Computed values

ordered YSn₀.₅Si₀.₅ [P2₁/m] was studied in DFT (r2SCAN), where its spectral position of the reflectivity minimum equals 690 nm and its reflectivity at the dip wavelength equals 40 %.

Au₃Pd₂Ti₂ [C2/m] was studied in DFT (r2SCAN), where its spectral position of the reflectivity minimum equals 400 nm and its reflectivity at the dip wavelength equals 47 %.

IrCuS₄ [P2₁/c] was studied in DFT (r2SCAN), where its spectral position of the reflectivity minimum equals 500 nm and its reflectivity at the dip wavelength equals 27 %.

Ga₅Ba₂Ge₃ [Ibam] was studied in DFT (r2SCAN), where its spectral position of the reflectivity minimum equals 650 nm and its reflectivity at the dip wavelength equals 51 %.

Within r²SCAN+rVV10, BiPdBa [P6₃/mmc] is found to have a spectral position of the reflectivity minimum of 420 nm and a reflectivity at the dip wavelength of 18 %.

Ir4Zn3Ga [I4/mmm] was studied in DFT (r2SCAN), where its spectral position of the reflectivity minimum equals 630 nm and its reflectivity at the dip wavelength equals 35 %.

Within DFT (r2SCAN), AlAu₄Mg₂Ba [R-3m] is found to have a spectral position of the reflectivity minimum of 570 nm and a reflectivity at the dip wavelength of 63 %.

Within DFT (r2SCAN), Pt₂Mg₄Y [P4₂/mnm] is found to have a spectral position of the reflectivity minimum of 390 nm and a reflectivity at the dip wavelength of 45 %.

Within DFT (r2SCAN), ordered VW₀.₇₅Mo₀.₂₅ [Pmmm] is found to have a spectral position of the reflectivity minimum of 410 nm and a reflectivity at the dip wavelength of 53 %.

Within DFT (r2SCAN), Rh₅ScY₂Si₂ [P4/mbm] is found to have a spectral position of the reflectivity minimum of 420 nm and a reflectivity at the dip wavelength of 36 %.

La2CuIn [Fm-3m] was studied in DFT (r2SCAN), where its spectral position of the reflectivity minimum equals 650 nm and its reflectivity at the dip wavelength equals 52 %.

PdNiYGe₂ [I-4m2] was studied in DFT (r2SCAN), where its spectral position of the reflectivity minimum equals 570 nm and its reflectivity at the dip wavelength equals 39 %.

Within DFT (r2SCAN), Cu₄La₂Ge₃As [P4mm] is found to have a spectral position of the reflectivity minimum of 670 nm and a reflectivity at the dip wavelength of 47 %.

CaYIn4O8 [R3m] was studied in DFT (r2SCAN), where its spectral position of the reflectivity minimum equals 570 nm and its reflectivity at the dip wavelength equals 3 %.

Al₄Ru₅Si [P4/mmm] was studied in DFT (r2SCAN), where its spectral position of the reflectivity minimum equals 580 nm and its reflectivity at the dip wavelength equals 23 %.

Within DFT (r2SCAN), SnCo₄Hf [F-43m] is found to have a spectral position of the reflectivity minimum of 460 nm and a reflectivity at the dip wavelength of 52 %.

Within DFT (r2SCAN), Cd₂Y [P6/mmm] is found to have a spectral position of the reflectivity minimum of 510 nm and a reflectivity at the dip wavelength of 40 %.

Within DFT (r2SCAN), ZnPdNiZr [F-43m] is found to have a spectral position of the reflectivity minimum of 690 nm and a reflectivity at the dip wavelength of 37 %.

Within DFT (r2SCAN), MoTaTi [C2/m] is found to have a spectral position of the reflectivity minimum of 480 nm and a reflectivity at the dip wavelength of 51 %.

Sn₄AgPd₃La₂ [P-4m2] was studied in DFT (r2SCAN), where its spectral position of the reflectivity minimum equals 440 nm and its reflectivity at the dip wavelength equals 36 %.

RuCoLa₄ [P2₁/c] was studied in DFT (r2SCAN), where its spectral position of the reflectivity minimum equals 430 nm and its reflectivity at the dip wavelength equals 53 %.

Within DFT (r2SCAN), PtAlTeO6 [P42nm] is found to have a spectral position of the reflectivity minimum of 580 nm and a reflectivity at the dip wavelength of 9 %.

Within r²SCAN+rVV10, La₈P₃S₅ [R-3m] is found to have a spectral position of the reflectivity minimum of 670 nm and a reflectivity at the dip wavelength of 4 %.

Within DFT (r2SCAN), Zr₃SrN₄ [R-3m] is found to have a spectral position of the reflectivity minimum of 500 nm and a reflectivity at the dip wavelength of 11 %.

Within DFT (r2SCAN), Zr6RhPt [R-3] is found to have a spectral position of the reflectivity minimum of 660 nm and a reflectivity at the dip wavelength of 63 %.

CoMg₂Si₂ [C2/m] was studied in DFT (r2SCAN), where its spectral position of the reflectivity minimum equals 670 nm and its reflectivity at the dip wavelength equals 47 %.

Within DFT (r2SCAN), NiFe₂Mo [I-4m2] is found to have a spectral position of the reflectivity minimum of 600 nm and a reflectivity at the dip wavelength of 57 %.

β-MoB2 [R-3m] was studied in DFT (r2SCAN), where its spectral position of the reflectivity minimum equals 460 nm and its reflectivity at the dip wavelength equals 42 %.

Within DFT (r2SCAN), Zn₁₁RhSc [C2/m] is found to have a spectral position of the reflectivity minimum of 470 nm and a reflectivity at the dip wavelength of 53 %.

Y₅BTe₄ [I4] was studied in r²SCAN+rVV10, where its spectral position of the reflectivity minimum equals 610 nm and its reflectivity at the dip wavelength equals 26 %.

ThRhH6 [R-3m] was studied in DFT (r2SCAN), where its spectral position of the reflectivity minimum equals 700 nm and its reflectivity at the dip wavelength equals 15 %.

Within DFT (r2SCAN), GaAg₅Sr₆ [Immm] is found to have a spectral position of the reflectivity minimum of 580 nm and a reflectivity at the dip wavelength of 38 %.